Calculated properties

ordered Ba0.5Sr1.5GeSe4 [Pm] by HSE06 (remark: doubtful: it includes the strain energy of another functional's geometry) => energy of mixing ΔE_mix (reference states: Ba2GeSe4 and Sr2GeSe4, both in space group P21/m) 10.66 meV atom⁻¹